Simulation summary

## MnV2Se4 (manganese vanadium selenide) (C2/m, #12), at 600 kelvin
r2SCAN results
100 × F_cubic/F_harmonic at classical thermal displacements: 25
100 × τ_4ph⁻¹/τ_total⁻¹ for heat-carrying modes: 12
percentage of κ_lat carried by phonon coherences: 9

## PtGe2Te2S2 (C2/m, #12), at 600 kelvin
r²SCAN+rVV10 results
100 × F_cubic/F_harmonic at classical thermal displacements: 22
100 × τ_4ph⁻¹/τ_total⁻¹ for heat-carrying modes: 11
percentage of κ_lat carried by phonon coherences: 2

## CaSn(BO3)2 (R-3, #148), at 300 kelvin
r2SCAN results
100 × F_cubic/F_harmonic at classical thermal displacements: 13
100 × τ_4ph⁻¹/τ_total⁻¹ for heat-carrying modes: 4
percentage of κ_lat carried by phonon coherences: 2

## pyrite-type stannic oxide (Pa-3, #205), at 300 kelvin
r2SCAN results
100 × F_cubic/F_harmonic at classical thermal displacements: 13
100 × τ_4ph⁻¹/τ_total⁻¹ for heat-carrying modes: 2
percentage of κ_lat carried by phonon coherences: 2

## LiPdGaF6 (lithium palladium gallium fluoride) (P-31c, #163), at 300 kelvin
r2SCAN results
100 × F_cubic/F_harmonic at classical thermal displacements: 21
100 × τ_4ph⁻¹/τ_total⁻¹ for heat-carrying modes: 7
percentage of κ_lat carried by phonon coherences: 7

## BaSm2ZnO5 (barium samarium zinc oxide) (Pnma, #62), at 300 kelvin
r2SCAN results
100 × F_cubic/F_harmonic at classical thermal displacements: 15
100 × τ_4ph⁻¹/τ_total⁻¹ for heat-carrying modes: 15
percentage of κ_lat carried by phonon coherences: 22

## HfVSi2O7 (C2), at 600 K
r²SCAN+U results
100 × F_cubic/F_harmonic at classical thermal displacements: 20
100 × τ_4ph⁻¹/τ_total⁻¹ for heat-carrying modes: 20
percentage of κ_lat carried by phonon coherences: 15

## InGa2Sb3 (indium gallium antimonide) (Cc, #9), at 300 kelvin
r²SCAN+rVV10 results
100 × F_cubic/F_harmonic at classical thermal displacements: 18
100 × τ_4ph⁻¹/τ_total⁻¹ for heat-carrying modes: 14
percentage of κ_lat carried by phonon coherences: 1

## Hf3SnO8 (hafnium tin oxide) (P2, #3), at 600 kelvin
r2SCAN results
100 × F_cubic/F_harmonic at classical thermal displacements: 19
100 × τ_4ph⁻¹/τ_total⁻¹ for heat-carrying modes: 6
percentage of κ_lat carried by phonon coherences: 10

## Ir2Si (Pnma), at 600 K
r2SCAN results
100 × F_cubic/F_harmonic at classical thermal displacements: 24
100 × τ_4ph⁻¹/τ_total⁻¹ for heat-carrying modes: 11
percentage of κ_lat carried by phonon coherences: 8

## Ca3Mo2O7 (Cc), at 600 K
r²SCAN+U results
100 × F_cubic/F_harmonic at classical thermal displacements: 22
100 × τ_4ph⁻¹/τ_total⁻¹ for heat-carrying modes: 9
percentage of κ_lat carried by phonon coherences: 32

## laitakarite (Bi4Se3) (R-3m, #166), at 300 kelvin
r²SCAN+rVV10 results
100 × F_cubic/F_harmonic at classical thermal displacements: 21
100 × τ_4ph⁻¹/τ_total⁻¹ for heat-carrying modes: 12
percentage of κ_lat carried by phonon coherences: 8

## CuMn4AlSe8 (copper manganese aluminum selenide) (F-43m, #216), at 300 kelvin
r2SCAN results
100 × F_cubic/F_harmonic at classical thermal displacements: 23
100 × τ_4ph⁻¹/τ_total⁻¹ for heat-carrying modes: 8
percentage of κ_lat carried by phonon coherences: 4

## MgRuIrO6 (magnesium ruthenium iridium oxide) (P-31c, #163), at 600 kelvin
r2SCAN results
100 × F_cubic/F_harmonic at classical thermal displacements: 22
100 × τ_4ph⁻¹/τ_total⁻¹ for heat-carrying modes: 4
percentage of κ_lat carried by phonon coherences: 6

## Zn2MnO3 (zinc manganese oxide) (Cc, #9), at 300 kelvin
r²SCAN+U results
100 × F_cubic/F_harmonic at classical thermal displacements: 22
100 × τ_4ph⁻¹/τ_total⁻¹ for heat-carrying modes: 15

## YFeTeO6 (P-31c), at 600 K
r²SCAN+U results
100 × F_cubic/F_harmonic at classical thermal displacements: 19
100 × τ_4ph⁻¹/τ_total⁻¹ for heat-carrying modes: 6
percentage of κ_lat carried by phonon coherences: 11

## Ba2YFe3O8 (barium yttrium iron oxide) (P4/mmm, #123), at 600 kelvin
r²SCAN+U results
100 × F_cubic/F_harmonic at classical thermal displacements: 22
100 × τ_4ph⁻¹/τ_total⁻¹ for heat-carrying modes: 13
percentage of κ_lat carried by phonon coherences: 26

## Cu3PSe2S2 (Pmn21), at 300 K
r2SCAN results
100 × F_cubic/F_harmonic at classical thermal displacements: 24
100 × τ_4ph⁻¹/τ_total⁻¹ for heat-carrying modes: 11
percentage of κ_lat carried by phonon coherences: 5

## palladium monoselenide (P42/m, #84), at 300 kelvin
r2SCAN results
100 × F_cubic/F_harmonic at classical thermal displacements: 17
100 × τ_4ph⁻¹/τ_total⁻¹ for heat-carrying modes: 12
percentage of κ_lat carried by phonon coherences: 2

## WTeSe (P-6m2, #187), at 300 kelvin
r²SCAN+rVV10 results
100 × F_cubic/F_harmonic at classical thermal displacements: 13
100 × τ_4ph⁻¹/τ_total⁻¹ for heat-carrying modes: 4
percentage of κ_lat carried by phonon coherences: 0.00

## LaCrTeO6 (P-31c), at 600 K
r²SCAN+U results
100 × F_cubic/F_harmonic at classical thermal displacements: 19
100 × τ_4ph⁻¹/τ_total⁻¹ for heat-carrying modes: 9
percentage of κ_lat carried by phonon coherences: 11

## Yb2O2(CN2) (P-3m1), at 300 K
r2SCAN results
100 × F_cubic/F_harmonic at classical thermal displacements: 16
100 × τ_4ph⁻¹/τ_total⁻¹ for heat-carrying modes: 13
percentage of κ_lat carried by phonon coherences: 3

## MgInGaSe4 (magnesium indium gallium selenide) (I-4, #82), at 600 kelvin
r²SCAN+rVV10 results
100 × F_cubic/F_harmonic at classical thermal displacements: 27
100 × τ_4ph⁻¹/τ_total⁻¹ for heat-carrying modes: 16
percentage of κ_lat carried by phonon coherences: 4

## ScAlO3 perovskite (Pnma), at 300 K
r2SCAN results
100 × F_cubic/F_harmonic at classical thermal displacements: 12
100 × τ_4ph⁻¹/τ_total⁻¹ for heat-carrying modes: 7
percentage of κ_lat carried by phonon coherences: 6

## SrCu2S2 (Pnma), at 300 K
r2SCAN results
100 × F_cubic/F_harmonic at classical thermal displacements: 25
100 × τ_4ph⁻¹/τ_total⁻¹ for heat-carrying modes: 16
percentage of κ_lat carried by phonon coherences: 19

## Ca3PtO6 (R-3), at 600 K
r2SCAN results
100 × F_cubic/F_harmonic at classical thermal displacements: 22
100 × τ_4ph⁻¹/τ_total⁻¹ for heat-carrying modes: 6
percentage of κ_lat carried by phonon coherences: 15

## Li2Fe(SO4)2 (P21/c), at 300 K
r²SCAN+U results
100 × F_cubic/F_harmonic at classical thermal displacements: 14
100 × τ_4ph⁻¹/τ_total⁻¹ for heat-carrying modes: 21
percentage of κ_lat carried by phonon coherences: 18

## La3(TeO6)(BO3) (P63, #173), at 300 kelvin
r2SCAN results
100 × F_cubic/F_harmonic at classical thermal displacements: 13
100 × τ_4ph⁻¹/τ_total⁻¹ for heat-carrying modes: 6
percentage of κ_lat carried by phonon coherences: 13

## NiTaO4 (nickel tantalum oxide) (P2/c, #13), at 600 kelvin
r²SCAN+U results
100 × F_cubic/F_harmonic at classical thermal displacements: 22
100 × τ_4ph⁻¹/τ_total⁻¹ for heat-carrying modes: 6
percentage of κ_lat carried by phonon coherences: 14

## Mo5Ge3 (molybdenum germanide) (I4/mcm, #140), at 300 kelvin
r2SCAN results
100 × F_cubic/F_harmonic at classical thermal displacements: 13
100 × τ_4ph⁻¹/τ_total⁻¹ for heat-carrying modes: 5
percentage of κ_lat carried by phonon coherences: 5

## Sr2MnZrS5 (Cmc21), at 600 K
r2SCAN results
100 × F_cubic/F_harmonic at classical thermal displacements: 27
100 × τ_4ph⁻¹/τ_total⁻¹ for heat-carrying modes: 20
percentage of κ_lat carried by phonon coherences: 35

## PtSi3P2 (P1, #1), at 300 kelvin
r2SCAN results
100 × F_cubic/F_harmonic at classical thermal displacements: 13
100 × τ_4ph⁻¹/τ_total⁻¹ for heat-carrying modes: 2
percentage of κ_lat carried by phonon coherences: 0.00